Calculations on the gas-phase reaction Ti(N(CH3)2)2Cl2 → Ti(CH3NCH2)(N(CH3)2)Cl2 + H with a collision-limit estimate on ωB97M-V//PBE0-D3(BJ) with Lindemann falloff (remark: not checked against measurements; unsure, as CCSD(T) disagrees) yield a log10 of the upper limit to the rate constant in s⁻¹ at 300 °C in 100 Pa of N2 of -12.0.
Calculations on the gas-phase reaction Ru(Me-amd)2(CO)2 → Ru(Me-amd)2(CO) + CO (Me-amd: N,N'-dimethylacetamidinate) with a collision-limit estimate on PBE0-D3(BJ) with Lindemann falloff (remark: not checked against measurements) yield a log10 of the upper limit to the rate constant in s⁻¹ at 300 °C in 100 Pa of N2 of 2.1.
Calculations on the gas-phase reaction Si2H6 → 2 SiH3 with a collision-limit estimate on ωB97M(2)//PBE0-D3(BJ) with Lindemann falloff (remark: not checked against measurements) yield a log10 of the upper limit to the rate constant in s⁻¹ at 300 °C in 100 Pa of N2 of -11.5.
Calculations on the gas-phase reaction Al(CH3CH(CH2)CH3)2Cl → Al(CH3CH(CH2)CH3)(CH3CHCH2)Cl + CH3 with a collision-limit estimate on CCSD(T)//PBE0-D3(BJ) with Lindemann falloff (remark: not checked against measurements) yield a log10 of the upper limit to the rate constant in s⁻¹ at 300 °C in 100 Pa of N2 of -10.4.
With a collision-limit estimate on PBE0-D3(BJ) with Lindemann falloff, we obtain for the gas-phase reaction Al(C2H5)2(EtCp) → Al(cyclo[C(CH2)CHCHCHCH])(C2H5)2 + CH3 (remark: not checked against measurements) a log10 of the upper limit to the rate constant in s⁻¹ at 300 °C in 100 Pa of N2 of -8.9.
Calculations on the gas-phase reaction SiI3CH2CHCH2 → CH2CHCH2 + SiI3 with a collision-limit estimate on r2SCAN-D4//PBE0-D3(BJ) with Lindemann falloff (remark: not checked against measurements) yield a log10 of the upper limit to the rate constant in s⁻¹ at 300 °C in 100 Pa of N2 of -3.3.
With a collision-limit estimate on ωB97M-V//PBE0-D3(BJ) with Lindemann falloff, we obtain for the gas-phase reaction cyclo[C(CO)CHCHCHCH] → cyclo[CCHCHCHCH] + CO (remark: not checked against measurements; spin-contaminated) a log10 of the upper limit to the rate constant in s⁻¹ at 300 °C in 100 Pa of N2 of -11.1.
With a collision-limit estimate on r2SCAN-D4//PBE0-D3(BJ) with Lindemann falloff, we obtain for the gas-phase reaction CF3CHCHC(CF3)O → CF2CHCHC(CF3)O + F (remark: not checked against measurements) a log10 of the upper limit to the rate constant in s⁻¹ at 300 °C in 100 Pa of N2 of -19.6.
Calculations on the gas-phase reaction SiI3N(C(CH3)(NCH(CH3)2))(CH(CH3)2) → SiI2N(C(CH3)(NCH(CH3)2))(CH(CH3)2) + I with a collision-limit estimate on r2SCAN-D4//PBE0-D3(BJ) with Lindemann falloff (remark: not checked against measurements) yield a log10 of the upper limit to the rate constant in s⁻¹ at 300 °C in 100 Pa of N2 of -4.1.
With a collision-limit estimate on PBE0-D3(BJ) with Lindemann falloff, we obtain for the gas-phase reaction AlCpI2 → AlI2 + Cp (remark: not checked against measurements) a log10 of the upper limit to the rate constant in s⁻¹ at 300 °C in 100 Pa of N2 of -9.1.
Calculations on the gas-phase reaction CH3CHCHN(CH3)CH3 → CH3CHCHNCH3 + CH3 with a collision-limit estimate on CCSD(T)//PBE0-D3(BJ) with Lindemann falloff (remark: not checked against measurements) yield a log10 of the upper limit to the rate constant in s⁻¹ at 300 °C in 100 Pa of N2 of -6.1.
Calculations on the gas-phase reaction RhCp(CO)2 → RhCp(CO) + CO with a collision-limit estimate on ωB97M-V//PBE0-D3(BJ) with Lindemann falloff (remark: not checked against measurements; a ground state's spin is unsure) yield a log10 of the upper limit to the rate constant in s⁻¹ at 300 °C in 100 Pa of N2 of -1.1.
Calculations on the gas-phase reaction WF5 → WF4 + F with a collision-limit estimate on PBE0-D3(BJ) with Lindemann falloff (remark: not checked against measurements) yield a log10 of the upper limit to the rate constant in s⁻¹ at 300 °C in 100 Pa of N2 of -25.1.
With transition-state theory on ωB97M(2)//PBE0-D3(BJ) with Lindemann falloff, we obtain for the gas-phase reaction Al(iPr-amd)I2 → Al(CH3)I2 + CH3CH(CH3)NCNCH(CH3)CH3 (iPr-amd: N,N'-diisopropylacetamidinate) (remark: the same calculation in ωB97M-V missed its lab check on main-group rates; the saddle lies below the separated products; a bond opens before this saddle, over an unknown barrier) a log10 of the upper limit to the rate constant in s⁻¹ at 300 °C in 100 Pa of N2 of -10.1.
Calculations on the gas-phase reaction CoH(PF3)4 → Co(PF3)4 + H with a collision-limit estimate on r2SCAN-D4//PBE0-D3(BJ) with Lindemann falloff (remark: not checked against measurements) yield a log10 of the upper limit to the rate constant in s⁻¹ at 300 °C in 100 Pa of N2 of -9.5.
Calculations on the gas-phase reaction TaH3Cp2 → TaH2Cp2 + H with a collision-limit estimate on ωB97M(2)//PBE0-D3(BJ) with Lindemann falloff (remark: not checked against measurements) yield a log10 of the upper limit to the rate constant in s⁻¹ at 300 °C in 100 Pa of N2 of -7.8.
With a collision-limit estimate on r2SCAN-D4//PBE0-D3(BJ) with Lindemann falloff, we obtain for the gas-phase reaction MoCl3 → MoCl2 + Cl (remark: not checked against measurements) a log10 of the upper limit to the rate constant in s⁻¹ at 300 °C in 100 Pa of N2 of -22.1.
With a collision-limit estimate on ωB97M-V//PBE0-D3(BJ) with Lindemann falloff, we obtain for the gas-phase reaction Ru(dmbd)(CO)3 → Ru(dmbd)(CO)2 + CO (dmbd: 2,3-dimethylbutadiene) (remark: not checked against measurements) a log10 of the upper limit to the rate constant in s⁻¹ at 300 °C in 100 Pa of N2 of 3.8.
Calculations on the gas-phase reaction MoO2F2 → MoOF2 + O with a collision-limit estimate on ωB97M-V//PBE0-D3(BJ) with Lindemann falloff (remark: not checked against measurements) yield a log10 of the upper limit to the rate constant in s⁻¹ at 300 °C in 100 Pa of N2 of -36.7.
With a collision-limit estimate on ωB97M-V//PBE0-D3(BJ) with Lindemann falloff, we obtain for the gas-phase reaction Al(CH3CH(CH2)CH3)2Br → Al(CH3CH(CH2)CH3)Br + CH3CH(CH2)CH3 (remark: not checked against measurements) a log10 of the upper limit to the rate constant in s⁻¹ at 300 °C in 100 Pa of N2 of -9.9.
With a collision-limit estimate on r2SCAN-D4//PBE0-D3(BJ) with Lindemann falloff, we obtain for the gas-phase reaction Zn(iPr-amd)(C2H5) → Zn(iPr-amd) + C2H5 (iPr-amd: N,N'-diisopropylacetamidinate) (remark: not checked against measurements) a log10 of the upper limit to the rate constant in s⁻¹ at 300 °C in 100 Pa of N2 of -3.8.
Calculations on the gas-phase reaction IrF4 → IrF3 + F with a collision-limit estimate on ωB97M-V//PBE0-D3(BJ) with Lindemann falloff (remark: not checked against measurements) yield a log10 of the upper limit to the rate constant in s⁻¹ at 300 °C in 100 Pa of N2 of -17.9.
With a collision-limit estimate on ωB97M(2)//PBE0-D3(BJ) with Lindemann falloff, we obtain for the gas-phase reaction SiClI3 → SiClI2 + I (remark: not checked against measurements) a log10 of the upper limit to the rate constant in s⁻¹ at 300 °C in 100 Pa of N2 of -10.3.
Calculations on the gas-phase reaction MoOF2 → MoOF + F with a collision-limit estimate on CCSD(T)//PBE0-D3(BJ) with Lindemann falloff (remark: not checked against measurements) yield a log10 of the upper limit to the rate constant in s⁻¹ at 300 °C in 100 Pa of N2 of -34.2.
With a collision-limit estimate on ωB97M(2)//PBE0-D3(BJ) with Lindemann falloff, we obtain for the gas-phase reaction SiI3OC(CH3)(CHC(CH3)(O)) → SiI2OC(CH3)(CHC(CH3)(O)) + I (remark: not checked against measurements) a log10 of the upper limit to the rate constant in s⁻¹ at 300 °C in 100 Pa of N2 of 3.6.
With a collision-limit estimate on r2SCAN-D4//PBE0-D3(BJ) with Lindemann falloff, we obtain for the gas-phase reaction CHCCHCCF2 → CHCCHCCF + F (remark: not checked against measurements) a log10 of the upper limit to the rate constant in s⁻¹ at 300 °C in 100 Pa of N2 of -22.7.
With a collision-limit estimate on CCSD(T)//PBE0-D3(BJ) with Lindemann falloff, we obtain for the gas-phase reaction Ru(C6H6)(tmm) → Ru(tmm) + C6H6 (tmm: trimethylenemethane) (remark: not checked against measurements) a log10 of the upper limit to the rate constant in s⁻¹ at 300 °C in 100 Pa of N2 of -10.0.
With a collision-limit estimate on ωB97M(2)//PBE0-D3(BJ) with Lindemann falloff, we obtain for the gas-phase reaction Mo(PhEt)2 → Mo(cyclo[C(CH2)CHCHCHCHCH])(PhEt) + CH3 (PhEt: ethylbenzene) (remark: not checked against measurements) a log10 of the upper limit to the rate constant in s⁻¹ at 300 °C in 100 Pa of N2 of -11.0.
With a collision-limit estimate on CCSD(T)//PBE0-D3(BJ) with Lindemann falloff, we obtain for the gas-phase reaction CH3CH(CH3)NCCH2 → CH3CHCH3 + CH2CN (remark: not checked against measurements) a log10 of the upper limit to the rate constant in s⁻¹ at 300 °C in 100 Pa of N2 of -0.7.
Calculations on the gas-phase reaction MoH2Cp2 → MoH2Cp + Cp with a collision-limit estimate on CCSD(T)//PBE0-D3(BJ) with Lindemann falloff (remark: not checked against measurements; a ground state's spin is unsure; the products need a change of spin) yield a log10 of the upper limit to the rate constant in s⁻¹ at 300 °C in 100 Pa of N2 of -24.5.
With a collision-limit estimate on ωB97M(2)//PBE0-D3(BJ) with Lindemann falloff, we obtain for the gas-phase reaction cyclo[C(CH3)CH2CH2CH2CH2CH] → cyclo[C(CH3)CH2CH2CH2CHCH] + H (remark: not checked against measurements) a log10 of the upper limit to the rate constant in s⁻¹ at 300 °C in 100 Pa of N2 of -15.0.
With a collision-limit estimate on r2SCAN-D4//PBE0-D3(BJ) with Lindemann falloff, we obtain for the gas-phase reaction CH3C(CH2)CH3 → CH3CCH2 + CH3 (remark: not checked against measurements) a log10 of the upper limit to the rate constant in s⁻¹ at 300 °C in 100 Pa of N2 of -15.0.